Relaxed structures from a DFT study of a P vacancy near the interface of pseudomorphic In0.5Ga0.5As on InP(001)

They can include metastable forms and reference structures, such as a clean host or a free molecule. Learned potentials proposed many of the starting structures, and made any amorphous part.

A periodic cell (As56Ga24In72P39, charge -4, net moment 1 μB), relaxed in r2SCAN:
191
Lattice="11.8138 0 0 0 11.8138 0 0 0 35.5036" pbc="T T T"
As 4.362 1.547 0.744
As 10.271 1.544 0.749
As 1.521 4.318 0.746
As 4.363 7.456 0.748
As 10.273 7.454 0.744
As 7.428 10.225 0.745
As 7.427 4.317 0.751
As 1.522 10.223 0.751
Ga 2.946 2.937 2.216
Ga 8.854 2.935 2.218
In 5.898 5.89 2.186
In 11.805 5.889 2.185
Ga 2.948 8.845 2.219
Ga 8.854 8.843 2.215
In 5.898 11.797 2.183
In 11.804 11.793 2.187
As 1.592 1.443 3.676
As 7.498 1.443 3.677
As 4.293 4.43 3.677
As 10.201 4.429 3.676
As 1.591 7.351 3.677
As 7.499 7.351 3.676
As 4.295 10.338 3.677
As 10.2 10.335 3.678
In 5.904 2.946 5.132
In 11.812 2.946 5.13
In 5.906 8.854 5.131
In 11.811 8.852 5.133
Ga 2.951 5.9 5.153
Ga 8.86 5.9 5.153
Ga 2.953 11.808 5.153
Ga 8.858 11.806 5.154
As 4.314 1.47 6.615
As 10.22 1.471 6.613
As 1.582 4.427 6.614
As 7.489 4.427 6.614
As 4.314 7.377 6.613
As 10.22 7.376 6.615
As 1.582 10.334 6.614
As 7.489 10.334 6.614
In 0.003 0.006 8.097
In 5.912 0.006 8.097
Ga 2.959 2.961 8.076
Ga 8.866 2.96 8.076
In 0.005 5.913 8.098
In 5.91 5.912 8.097
Ga 2.959 8.867 8.076
Ga 8.865 8.867 8.075
As 1.596 1.495 9.555
As 7.504 1.495 9.556
As 4.309 4.43 9.558
As 10.218 4.429 9.557
As 1.597 7.402 9.557
As 7.502 7.402 9.555
As 4.313 10.335 9.557
As 10.215 10.338 9.556
Ga 2.962 0.016 11.017
Ga 8.87 0.019 11.024
In 0.008 2.969 11.045
In 5.914 2.97 11.042
Ga 2.963 5.925 11.024
Ga 8.868 5.925 11.018
In 0.007 8.88 11.04
In 5.914 8.875 11.046
As 4.323 1.475 12.494
As 10.231 1.477 12.502
As 1.593 4.466 12.499
As 7.498 4.469 12.493
As 4.322 7.385 12.503
As 10.23 7.385 12.493
As 1.593 10.376 12.492
As 7.5 10.373 12.499
Ga 2.962 2.971 13.944
Ga 8.869 2.982 13.941
Ga 2.955 8.885 13.945
Ga 8.873 8.883 13.943
In 0.019 0.028 14.014
In 5.913 0.021 14.013
In 0.01 5.936 14.011
In 5.917 5.929 14.015
As 1.608 1.545 15.447
As 7.516 1.539 15.427
As 4.313 4.41 15.431
As 10.218 4.426 15.43
As 1.61 7.44 15.441
As 7.516 7.446 15.436
As 4.296 10.332 15.431
As 10.236 10.317 15.425
Ga 2.952 0.023 16.898
Ga 8.882 0.023 16.856
Ga 2.958 5.91 16.885
Ga 8.875 5.936 16.882
In 5.898 8.888 16.949
In 0.013 3.01 16.971
In 5.908 2.967 16.963
In 0.014 8.885 16.975
As 10.279 1.412 18.339
As 4.37 7.285 18.349
As 7.456 10.472 18.315
As 4.357 1.408 18.377
As 1.551 4.569 18.404
As 7.456 4.554 18.357
As 10.286 7.291 18.375
As 1.551 10.46 18.383
In 8.874 2.981 19.938
In 8.838 8.88 19.911
In 5.927 0.018 19.97
In 11.808 0.055 19.997
In 2.914 2.934 20.004
In 5.903 5.912 19.994
In 2.963 8.843 19.956
In 0.037 5.983 20.063
P 7.362 1.548 21.417
P 4.408 4.446 21.441
P 10.381 4.398 21.434
P 7.407 7.386 21.419
P 4.505 10.291 21.356
P 10.291 10.355 21.351
P 1.539 1.397 21.499
P 1.41 7.557 21.523
In 8.875 0.037 22.861
In 0.029 2.881 22.923
In 8.924 5.929 22.916
In 2.93 6.001 22.896
In 5.902 8.838 22.905
In 5.845 2.942 22.955
In 0.169 9.41 23.109
In 2.757 11.293 23.064
P 4.344 1.355 24.266
P 1.486 4.44 24.348
P 10.424 7.49 24.265
P 7.396 10.348 24.343
P 10.449 1.334 24.411
P 7.391 4.439 24.354
P 4.318 7.521 24.421
In 0.196 11.213 25.628
In 2.754 9.428 25.665
In 5.898 0.032 25.794
In 2.929 2.853 25.775
In 8.934 2.916 25.775
In 5.831 5.934 25.78
In 0.024 5.996 25.78
In 8.87 8.816 25.792
P 1.402 1.324 27.168
P 10.38 4.444 27.25
P 1.55 7.497 27.194
P 7.404 1.494 27.274
P 4.39 4.395 27.251
P 7.365 7.346 27.276
P 10.278 10.282 27.337
P 4.505 10.368 27.344
In 2.954 0.023 28.714
In 0.032 2.887 28.654
In 5.896 2.956 28.719
In 2.915 5.931 28.67
In 8.866 5.874 28.721
In 11.808 8.804 28.721
In 5.929 8.844 28.757
In 8.84 11.801 28.751
P 4.422 1.489 30.235
P 10.338 1.48 30.213
P 1.475 4.398 30.183
P 7.384 4.407 30.227
P 4.414 7.363 30.215
P 10.326 7.352 30.24
P 1.478 10.315 30.207
P 7.39 10.315 30.27
In 8.859 2.93 31.701
In 2.943 2.958 31.696
In 5.895 5.892 31.668
In 11.81 5.857 31.657
In 2.939 8.842 31.687
In 8.872 8.838 31.721
In 0 11.794 31.653
In 5.883 11.796 31.679
P 1.465 1.442 33.175
P 7.37 1.435 33.185
P 4.428 4.438 33.188
P 10.333 4.425 33.189
P 1.461 7.331 33.171
P 7.37 7.34 33.188
P 4.413 10.335 33.186
P 10.351 10.344 33.189
In 5.898 2.934 34.63
In 11.805 2.926 34.631
In 0.001 8.834 34.627
In 5.894 8.841 34.628
In 2.943 5.891 34.679
In 8.851 5.883 34.682
In 2.936 11.795 34.678
In 8.854 11.791 34.677

A periodic cell (As56Ga24In72P39, charge +2, net moment 1 μB), relaxed in r2SCAN:
191
Lattice="11.8138 0 0 0 11.8138 0 0 0 35.5036" pbc="T T T"
As 7.437 4.315 0.749
As 1.529 10.216 0.746
As 4.372 1.552 0.753
As 10.275 1.55 0.753
As 1.53 4.316 0.756
As 4.369 7.457 0.752
As 10.277 7.457 0.753
As 7.437 10.224 0.756
Ga 2.954 2.938 2.232
Ga 8.859 2.938 2.231
In 0 5.892 2.193
In 5.907 5.891 2.189
Ga 2.952 8.844 2.231
Ga 8.861 8.845 2.232
In 0.001 11.794 2.187
In 5.907 11.8 2.193
As 1.598 1.444 3.674
As 7.506 1.447 3.678
As 4.302 4.441 3.677
As 10.207 4.44 3.677
As 1.599 7.354 3.678
As 7.505 7.353 3.676
As 4.301 10.346 3.676
As 10.209 10.347 3.676
In 0.001 2.947 5.129
In 5.907 2.949 5.13
In 0 8.855 5.131
In 5.907 8.855 5.13
Ga 2.954 5.902 5.165
Ga 8.86 5.901 5.164
Ga 2.953 11.808 5.163
Ga 8.861 11.808 5.164
As 4.314 1.481 6.612
As 10.222 1.481 6.613
As 1.584 4.427 6.613
As 7.491 4.427 6.613
As 4.315 7.388 6.613
As 10.222 7.388 6.613
As 1.585 10.334 6.613
As 7.492 10.334 6.613
In 0.001 0.005 8.092
In 5.907 0.006 8.092
Ga 2.953 2.958 8.082
Ga 8.86 2.959 8.082
In 0.001 5.913 8.094
In 5.907 5.912 8.092
Ga 2.952 8.866 8.083
Ga 8.861 8.865 8.083
As 1.593 1.491 9.55
As 7.498 1.493 9.552
As 4.308 4.436 9.55
As 10.214 4.437 9.551
As 1.592 7.401 9.554
As 7.5 7.398 9.55
As 4.307 10.344 9.551
As 10.215 10.344 9.551
Ga 2.953 0.016 11.021
Ga 8.861 0.016 11.019
In 0.001 2.969 11.029
In 5.908 2.97 11.034
Ga 2.954 5.922 11.019
Ga 8.86 5.922 11.021
In 0.001 8.88 11.037
In 5.907 8.875 11.029
As 4.314 1.485 12.491
As 10.223 1.486 12.488
As 1.585 4.463 12.487
As 7.492 4.465 12.494
As 4.318 7.39 12.488
As 10.221 7.391 12.49
As 1.587 10.376 12.496
As 7.492 10.37 12.486
Ga 2.952 2.98 13.935
Ga 8.864 2.978 13.936
Ga 2.957 8.883 13.934
Ga 8.857 8.885 13.934
In 0.001 0.035 13.998
In 5.908 0.023 13.987
In 0.001 5.93 13.989
In 5.909 5.935 13.997
As 7.508 1.532 15.421
As 1.595 1.554 15.437
As 4.3 4.43 15.428
As 10.213 4.43 15.429
As 1.601 7.44 15.42
As 7.508 7.446 15.434
As 4.31 10.332 15.425
As 10.21 10.335 15.421
Ga 2.951 0.029 16.846
Ga 8.866 0.033 16.856
In 5.912 2.986 16.92
Ga 2.953 5.943 16.863
Ga 8.867 5.941 16.865
In 5.911 8.894 16.944
In 11.811 8.887 16.922
In 0.005 3.012 16.955
As 4.361 1.409 18.333
As 10.275 1.411 18.346
As 7.448 4.564 18.342
As 1.544 10.462 18.334
As 1.518 4.627 18.387
As 4.356 7.321 18.359
As 10.283 7.317 18.359
As 7.483 10.451 18.36
In 5.93 0.039 19.917
In 2.961 3.018 19.865
In 8.871 2.999 19.898
In 2.906 8.867 19.913
In 8.902 8.886 19.948
In 11.79 11.804 19.936
In 5.909 5.939 19.951
In 0.011 6.034 20.051
P 1.434 1.55 21.358
P 7.369 1.542 21.384
P 4.424 4.449 21.402
P 10.359 4.441 21.408
P 7.382 7.429 21.407
P 4.462 10.302 21.378
P 10.393 10.33 21.463
P 1.428 7.586 21.561
In 3.179 0.258 22.602
In 8.859 0.04 22.821
In 2.91 5.937 22.843
In 5.929 3.015 22.886
In 11.793 2.973 22.923
In 8.899 5.96 22.862
In 5.947 8.89 22.922
In 0.118 9.191 23.233
P 10.371 1.415 24.341
P 1.49 4.438 24.348
P 7.44 4.444 24.347
P 4.443 7.364 24.322
P 10.38 7.432 24.348
P 7.441 10.346 24.348
P 4.457 1.492 24.367
In 0.084 11.489 25.526
In 2.906 2.917 25.839
In 8.889 2.905 25.819
In 5.917 5.857 25.834
In 11.786 5.886 25.801
In 5.945 11.784 25.803
In 8.862 8.814 25.855
In 3.107 8.645 26.02
P 1.421 1.297 27.136
P 7.385 1.456 27.286
P 4.418 4.386 27.284
P 10.345 4.396 27.284
P 1.434 7.33 27.329
P 7.37 7.343 27.303
P 4.441 10.343 27.293
P 10.372 10.312 27.251
In 0.003 2.836 28.679
In 8.886 11.788 28.739
In 5.904 2.922 28.773
In 2.958 5.842 28.8
In 8.862 5.864 28.776
In 5.915 8.821 28.792
In 11.789 8.857 28.792
In 2.91 11.802 28.755
P 4.41 1.447 30.222
P 10.339 1.447 30.227
P 1.459 4.329 30.196
P 7.386 4.387 30.242
P 4.416 7.358 30.244
P 10.328 7.354 30.241
P 1.485 10.301 30.247
P 7.406 10.308 30.222
In 2.949 2.915 31.736
In 8.866 2.918 31.733
In 0.001 5.847 31.674
In 5.908 5.875 31.705
In 8.859 8.828 31.741
In 0 11.784 31.704
In 5.905 11.782 31.684
In 2.95 8.829 31.751
P 1.468 1.424 33.199
P 7.374 1.422 33.183
P 4.429 4.422 33.188
P 10.342 4.421 33.19
P 1.463 7.312 33.179
P 7.374 7.334 33.196
P 4.439 10.334 33.191
P 10.339 10.332 33.194
In 5.908 2.926 34.642
In 0 8.824 34.639
In 0 2.928 34.652
In 2.952 5.879 34.7
In 8.864 5.881 34.7
In 5.907 8.837 34.652
In 2.957 11.788 34.703
In 8.857 11.789 34.7

A periodic cell (As56Ga24In72P39, charge +2, net moment 1 μB), relaxed in r2SCAN:
191
Lattice="11.8138 0 0 0 11.8138 0 0 0 35.5036" pbc="T T T"
As 1.51 10.239 0.748
As 4.357 1.571 0.753
As 10.262 1.567 0.752
As 1.517 4.333 0.757
As 7.422 4.333 0.75
As 4.355 7.473 0.753
As 10.262 7.476 0.754
As 7.423 10.24 0.757
In 5.893 0.003 2.193
In 11.8 0 2.192
Ga 2.941 2.953 2.234
Ga 8.846 2.953 2.23
In 5.894 5.907 2.192
In 11.801 5.909 2.192
Ga 2.936 8.86 2.228
Ga 8.847 8.86 2.235
As 1.592 1.455 3.677
As 7.5 1.456 3.678
As 4.296 4.449 3.678
As 10.201 4.449 3.675
As 1.592 7.363 3.678
As 7.499 7.361 3.678
As 4.293 10.355 3.674
As 10.202 10.356 3.678
In 5.901 2.956 5.131
In 11.808 2.956 5.13
In 5.9 8.864 5.129
In 11.808 8.863 5.131
Ga 2.947 0 5.163
Ga 8.855 0.001 5.165
Ga 2.948 5.908 5.165
Ga 8.855 5.907 5.165
As 4.317 1.48 6.611
As 10.225 1.48 6.613
As 1.587 4.425 6.614
As 7.494 4.425 6.613
As 4.317 7.387 6.612
As 10.224 7.387 6.612
As 1.587 10.332 6.613
As 7.494 10.332 6.614
In 0.003 0.003 8.092
In 5.909 0.004 8.092
Ga 2.956 2.954 8.083
Ga 8.863 2.955 8.083
In 0.003 5.911 8.093
In 5.909 5.91 8.091
Ga 2.955 8.862 8.082
Ga 8.864 8.861 8.084
As 10.224 4.426 9.55
As 4.317 10.333 9.549
As 1.603 1.479 9.551
As 7.509 1.481 9.551
As 4.319 4.425 9.55
As 1.603 7.389 9.552
As 7.51 7.386 9.551
As 10.227 10.332 9.552
Ga 2.965 0.002 11.021
Ga 8.871 0.002 11.019
In 0.01 2.957 11.028
In 5.919 2.958 11.033
Ga 2.965 5.909 11.019
Ga 8.871 5.908 11.021
In 0.014 8.865 11.036
In 5.917 8.864 11.028
As 4.334 1.464 12.489
As 10.24 1.466 12.488
As 1.602 4.443 12.485
As 7.511 4.443 12.493
As 4.336 7.371 12.487
As 10.241 7.37 12.489
As 1.609 10.352 12.496
As 7.509 10.35 12.486
Ga 2.97 2.957 13.93
Ga 8.882 2.956 13.939
Ga 2.981 8.862 13.939
Ga 8.877 8.864 13.931
In 0.018 0.008 13.991
In 5.927 0.003 13.989
In 0.018 5.907 13.99
In 5.927 5.914 13.993
As 1.621 1.516 15.427
As 7.532 1.504 15.426
As 4.324 4.402 15.421
As 10.236 4.401 15.432
As 1.623 7.415 15.421
As 7.533 7.418 15.427
As 4.344 10.302 15.434
As 10.232 10.31 15.419
Ga 2.978 0 16.845
Ga 8.89 0.002 16.863
In 0.027 2.962 16.943
In 5.933 2.962 16.919
Ga 2.98 5.914 16.855
Ga 8.888 5.916 16.865
In 0.019 8.861 16.921
In 5.957 8.868 16.952
As 4.394 1.373 18.332
As 7.476 4.533 18.341
As 4.393 7.288 18.345
As 1.56 10.443 18.332
As 10.302 1.372 18.357
As 1.552 4.567 18.359
As 10.302 7.296 18.359
As 7.538 10.413 18.386
In 5.966 0.007 19.918
In 2.99 2.979 19.863
In 8.888 2.959 19.9
In 5.946 5.919 19.948
In 2.938 8.839 19.884
In 0.022 5.952 19.998
In 8.979 8.87 20.002
In 0.001 11.77 19.96
P 1.453 1.529 21.372
P 7.416 1.489 21.402
P 4.474 4.4 21.384
P 10.363 4.415 21.406
P 7.404 7.422 21.411
P 4.48 10.279 21.36
P 1.484 7.46 21.462
P 10.516 10.271 21.559
In 3.21 0.231 22.599
In 2.989 5.907 22.821
In 8.888 11.772 22.842
In 0.026 2.994 22.919
In 5.965 2.978 22.886
In 8.912 5.947 22.863
In 5.923 8.843 22.925
In 0.327 8.988 23.231
P 10.323 1.483 24.321
P 1.484 4.487 24.347
P 7.397 4.487 24.348
P 4.369 7.414 24.343
P 10.39 7.426 24.346
P 7.39 10.352 24.349
P 4.448 1.501 24.367
In 2.637 8.942 25.542
In 2.925 2.99 25.804
In 8.815 2.961 25.833
In 5.86 5.935 25.821
In 8.842 8.831 25.801
In 5.873 11.767 25.839
In 11.769 5.908 25.854
In 11.615 0.135 26.002
P 4.261 10.282 27.143
P 1.484 1.479 27.288
P 7.342 1.461 27.284
P 4.414 4.43 27.287
P 10.302 4.416 27.302
P 1.452 7.411 27.256
P 7.352 7.388 27.285
P 10.291 10.294 27.326
In 2.932 5.929 28.743
In 5.797 8.861 28.684
In 8.803 0.002 28.797
In 5.88 2.949 28.774
In 11.779 2.957 28.788
In 8.822 5.906 28.777
In 0 8.835 28.793
In 2.946 11.771 28.757
P 4.392 1.47 30.224
P 10.303 1.475 30.244
P 1.465 4.433 30.222
P 7.359 4.417 30.243
P 4.391 7.397 30.23
P 10.299 7.386 30.242
P 1.46 10.329 30.249
P 7.304 10.305 30.197
In 2.926 2.949 31.727
In 8.834 2.953 31.747
In 5.877 5.911 31.693
In 11.787 5.902 31.7
In 2.929 8.858 31.748
In 8.806 8.86 31.717
In 5.875 11.808 31.695
In 11.788 11.809 31.709
P 7.351 1.445 33.19
P 1.448 1.454 33.193
P 4.409 4.45 33.184
P 10.322 4.45 33.197
P 1.446 7.354 33.195
P 7.348 7.358 33.192
P 4.413 10.358 33.199
P 10.3 10.352 33.18
In 5.884 2.954 34.643
In 11.782 8.859 34.64
In 2.932 0.002 34.704
In 11.795 2.953 34.653
In 2.933 5.902 34.701
In 8.839 5.909 34.701
In 5.886 8.861 34.653
In 8.837 11.811 34.702

A periodic cell (As56Ga24In72P39, charge +1), relaxed in r2SCAN:
191
Lattice="11.8138 0 0 0 11.8138 0 0 0 35.5036" pbc="T T T"
As 4.354 1.569 0.758
As 10.259 1.564 0.757
As 1.512 4.334 0.761
As 7.418 4.333 0.754
As 4.352 7.471 0.757
As 10.259 7.473 0.758
As 1.506 10.239 0.751
As 7.418 10.241 0.761
In 5.889 0.001 2.203
Ga 2.937 2.953 2.237
Ga 8.842 2.952 2.233
In 5.89 5.906 2.201
In 11.797 5.907 2.203
Ga 2.933 8.859 2.231
Ga 8.843 8.86 2.237
In 11.796 11.812 2.201
As 1.587 1.458 3.682
As 7.495 1.459 3.683
As 4.29 4.446 3.683
As 10.196 4.445 3.681
As 1.587 7.366 3.683
As 7.494 7.365 3.683
As 4.288 10.352 3.679
As 10.197 10.352 3.683
In 5.896 2.955 5.137
In 11.803 2.955 5.136
In 5.895 8.863 5.135
In 11.803 8.863 5.137
Ga 2.942 0 5.162
Ga 8.85 0.001 5.163
Ga 2.943 5.908 5.163
Ga 8.85 5.907 5.163
As 4.311 1.477 6.616
As 10.218 1.477 6.617
As 1.581 4.43 6.618
As 7.488 4.429 6.617
As 4.311 7.385 6.617
As 10.218 7.384 6.616
As 1.581 10.336 6.617
As 7.488 10.336 6.618
In 5.903 0.004 8.093
In 11.811 0.003 8.093
Ga 2.951 2.955 8.075
Ga 8.857 2.955 8.075
In 5.904 5.911 8.092
In 11.811 5.912 8.094
Ga 2.95 8.863 8.075
Ga 8.858 8.862 8.076
As 1.597 1.484 9.553
As 7.504 1.486 9.553
As 4.312 4.423 9.552
As 10.217 4.424 9.552
As 1.597 7.393 9.554
As 7.504 7.391 9.553
As 4.31 10.331 9.552
As 10.22 10.33 9.554
Ga 2.959 0.003 11.009
Ga 8.866 0.003 11.008
In 0.004 2.958 11.024
In 5.913 2.959 11.028
Ga 2.959 5.91 11.007
Ga 8.865 5.909 11.009
In 0.008 8.867 11.032
In 5.911 8.865 11.024
As 4.327 1.463 12.489
As 10.234 1.465 12.488
As 1.597 4.447 12.485
As 7.506 4.447 12.493
As 4.329 7.369 12.487
As 10.234 7.369 12.489
As 1.603 10.355 12.497
As 7.504 10.354 12.486
Ga 2.965 2.958 13.918
Ga 8.877 2.957 13.926
Ga 2.976 8.862 13.926
Ga 8.872 8.864 13.919
In 0.013 0.01 13.985
In 5.922 0.004 13.981
In 0.013 5.909 13.982
In 5.921 5.916 13.985
As 1.618 1.519 15.425
As 7.528 1.507 15.425
As 4.318 4.401 15.419
As 10.231 4.4 15.43
As 1.619 7.417 15.419
As 7.529 7.42 15.426
As 4.338 10.302 15.432
As 10.226 10.308 15.418
Ga 2.974 0.001 16.833
Ga 2.977 5.915 16.843
Ga 8.886 0.003 16.851
In 0.024 2.964 16.935
In 5.93 2.963 16.91
Ga 8.884 5.916 16.853
In 0.015 8.862 16.912
In 5.952 8.87 16.944
As 4.39 1.373 18.329
As 7.473 4.534 18.34
As 4.389 7.288 18.343
As 1.558 10.444 18.33
As 10.298 1.371 18.354
As 1.55 4.569 18.359
As 10.297 7.295 18.357
As 7.535 10.416 18.384
In 5.962 0.009 19.91
In 2.989 2.98 19.855
In 8.885 2.959 19.89
In 5.943 5.92 19.94
In 2.935 8.841 19.875
In 0.019 5.953 19.991
In 8.973 8.87 19.99
In 11.812 11.771 19.951
P 1.453 1.528 21.37
P 7.414 1.49 21.4
P 4.472 4.399 21.383
P 10.362 4.413 21.404
P 7.402 7.421 21.409
P 4.478 10.279 21.36
P 1.484 7.461 21.463
P 10.512 10.272 21.554
In 3.207 0.23 22.596
In 2.988 5.907 22.818
In 8.888 11.774 22.836
In 0.025 2.992 22.914
In 5.964 2.979 22.881
In 8.909 5.945 22.856
In 5.922 8.843 22.921
In 0.315 8.986 23.222
P 10.327 1.478 24.321
P 1.484 4.484 24.346
P 7.397 4.485 24.347
P 4.367 7.415 24.342
P 10.387 7.421 24.346
P 7.391 10.351 24.347
P 4.448 1.499 24.364
In 2.636 8.946 25.542
In 2.925 2.986 25.802
In 8.818 2.956 25.831
In 5.859 5.934 25.82
In 8.842 8.83 25.8
In 5.873 11.765 25.837
In 11.771 5.905 25.851
In 11.63 0.113 25.984
P 4.263 10.281 27.144
P 1.483 1.472 27.283
P 7.343 1.46 27.283
P 4.413 4.428 27.286
P 10.303 4.413 27.3
P 1.452 7.41 27.255
P 7.352 7.386 27.284
P 10.293 10.292 27.324
In 2.933 5.927 28.744
In 5.799 8.859 28.688
In 8.805 0.001 28.796
In 5.88 2.947 28.775
In 11.779 2.95 28.785
In 8.823 5.904 28.778
In -0.001 8.832 28.794
In 2.946 11.769 28.758
P 4.392 1.467 30.224
P 10.303 1.473 30.244
P 1.465 4.429 30.219
P 7.359 4.415 30.243
P 4.391 7.395 30.231
P 10.299 7.383 30.242
P 1.459 10.327 30.248
P 7.307 10.304 30.197
In 2.926 2.946 31.732
In 5.876 5.908 31.699
In 11.788 5.898 31.703
In 8.807 8.856 31.722
In 5.876 11.806 31.7
In 11.788 11.806 31.714
In 8.833 2.951 31.751
In 2.928 8.857 31.752
P 7.349 1.444 33.191
P 1.446 1.453 33.194
P 4.407 4.448 33.186
P 10.32 4.448 33.198
P 1.444 7.352 33.195
P 7.347 7.357 33.194
P 4.412 10.357 33.2
P 10.299 10.35 33.182
In 11.781 8.856 34.648
In 2.93 0 34.711
In 5.882 2.951 34.651
In 11.793 2.951 34.661
In 2.93 5.901 34.709
In 8.837 5.907 34.708
In 5.883 8.858 34.661
In 8.835 11.809 34.709

A periodic cell (As56Ga24In72P39, charge -1), relaxed in r2SCAN:
191
Lattice="11.8138 0 0 0 11.8138 0 0 0 35.5036" pbc="T T T"
As 4.377 1.57 0.742
As 10.281 1.569 0.736
As 1.533 4.336 0.742
As 7.44 4.336 0.733
As 4.373 7.474 0.736
As 10.279 7.475 0.742
As 1.533 10.242 0.728
As 7.44 10.243 0.743
In 0.004 0 2.176
In 5.908 -0.001 2.184
Ga 2.954 2.953 2.218
Ga 8.86 2.953 2.213
In 0 5.906 2.183
In 5.907 5.905 2.178
Ga 2.95 8.858 2.211
Ga 8.859 8.86 2.219
As 1.602 1.458 3.672
As 7.51 1.46 3.672
As 4.306 4.448 3.672
As 10.211 4.446 3.672
As 1.602 7.366 3.672
As 7.507 7.365 3.672
As 4.303 10.352 3.669
As 10.214 10.355 3.67
In 0 2.952 5.13
In 5.907 2.953 5.13
In 0 8.861 5.129
In 5.905 8.86 5.129
Ga 8.862 0 5.155
Ga 2.954 5.907 5.156
Ga 8.86 5.906 5.156
Ga 2.953 11.812 5.155
As 4.318 1.476 6.614
As 10.226 1.477 6.617
As 1.588 4.43 6.615
As 7.495 4.429 6.616
As 4.318 7.385 6.617
As 10.226 7.384 6.614
As 1.588 10.336 6.616
As 7.495 10.336 6.615
In 5.905 0 8.1
Ga 2.954 2.953 8.081
Ga 8.86 2.954 8.082
In -0.001 5.907 8.1
In 5.907 5.907 8.1
Ga 2.953 8.861 8.082
Ga 8.862 8.86 8.082
In 0 11.812 8.1
As 1.596 1.485 9.56
As 7.502 1.486 9.559
As 4.312 4.42 9.56
As 10.217 4.423 9.561
As 1.596 7.392 9.56
As 7.504 7.391 9.56
As 4.308 10.33 9.563
As 10.22 10.327 9.563
Ga 2.95 0.002 11.031
Ga 8.859 0 11.025
In -0.001 2.953 11.046
In 5.908 2.954 11.049
Ga 2.954 5.907 11.024
Ga 8.86 5.907 11.029
In 5.908 8.861 11.045
In 0.004 8.86 11.053
As 4.318 1.462 12.506
As 10.223 1.46 12.503
As 1.588 4.448 12.501
As 7.496 4.448 12.51
As 4.32 7.365 12.501
As 10.225 7.367 12.508
As 1.589 10.357 12.515
As 7.495 10.355 12.502
Ga 2.95 2.956 13.951
Ga 8.862 2.951 13.957
In 0.001 5.904 14.016
In 5.905 5.91 14.019
Ga 2.967 8.863 13.954
Ga 8.861 8.865 13.952
In 5.905 11.812 14.016
In 11.799 11.812 14.024
As 1.603 1.504 15.441
As 4.298 4.403 15.449
As 1.599 7.429 15.437
As 7.508 7.425 15.447
As 7.507 1.505 15.452
As 10.219 4.39 15.452
As 4.327 10.292 15.46
As 10.189 10.311 15.463
Ga 2.95 5.93 16.884
Ga 8.866 5.917 16.878
Ga 2.951 11.8 16.88
Ga 8.825 11.808 16.928
In 0.003 2.936 16.968
In 5.901 2.949 16.955
In 0.006 8.876 16.958
In 5.948 8.873 17.003
As 4.371 1.35 18.362
As 10.282 1.344 18.388
As 1.544 4.54 18.356
As 7.45 4.535 18.351
As 4.353 7.318 18.383
As 10.264 7.312 18.366
As 1.544 10.443 18.382
As 7.452 10.441 18.49
In 2.96 2.944 19.901
In 8.845 2.934 19.91
In 5.92 5.932 19.957
In 11.807 5.926 19.959
In 2.955 8.893 19.993
In 8.973 8.898 20.047
In 0.002 11.787 20.041
In 5.795 11.782 20.092
P 7.4 1.452 21.417
P 1.449 1.554 21.405
P 4.486 4.369 21.371
P 10.29 4.453 21.375
P 1.485 7.374 21.419
P 7.347 7.464 21.416
P 10.559 10.221 21.625
P 4.22 10.418 21.624
In 2.992 5.851 22.816
In 5.939 2.93 22.9
In 11.771 3.018 22.859
In 8.826 5.943 22.86
In 5.841 8.908 22.913
In 8.921 11.772 22.868
In 2.582 0.11 23.245
In 0.37 8.771 23.294
P 10.35 1.492 24.32
P 1.482 4.441 24.344
P 7.391 4.441 24.344
P 4.405 7.352 24.323
P 7.389 10.347 24.348
P 4.431 1.516 24.362
P 10.327 7.339 24.358
In 0.401 0.081 25.427
In 2.555 8.764 25.454
In 8.841 2.917 25.809
In 3 3.014 25.844
In 11.764 5.85 25.842
In 5.925 5.942 25.811
In 8.93 8.903 25.805
In 5.836 11.773 25.805
P 4.217 10.231 27.07
P 10.554 10.444 27.068
P 7.36 1.427 27.265
P 1.504 1.514 27.271
P 10.291 4.387 27.312
P 4.478 4.473 27.315
P 1.443 7.332 27.288
P 7.404 7.433 27.264
In 5.803 8.887 28.626
In 8.964 11.784 28.625
In 11.807 8.895 28.677
In 2.958 11.779 28.677
In 5.925 2.933 28.751
In 11.809 2.933 28.752
In 2.958 5.918 28.764
In 8.842 5.927 28.75
P 7.389 10.329 30.096
P 4.419 1.453 30.194
P 10.328 1.458 30.218
P 1.481 4.416 30.226
P 7.389 4.422 30.231
P 4.428 7.416 30.22
P 10.337 7.421 30.195
P 1.482 10.329 30.203
In 5.944 11.803 31.62
In 2.954 2.93 31.699
In 8.867 2.945 31.708
In -0.001 5.925 31.656
In 5.901 5.914 31.669
In 2.949 8.876 31.709
In 8.822 8.87 31.658
In 0.004 11.798 31.669
P 1.47 1.443 33.178
P 7.378 1.446 33.167
P 4.43 4.446 33.166
P 10.349 4.458 33.166
P 1.47 7.367 33.176
P 7.377 7.368 33.168
P 10.319 10.349 33.155
P 4.46 10.37 33.157
In 5.906 2.95 34.619
In 0.003 2.955 34.624
In 5.906 8.863 34.625
In 11.798 8.862 34.619
In 2.95 5.903 34.674
In 8.862 5.909 34.671
In 2.969 11.81 34.672
In 8.86 11.809 34.675
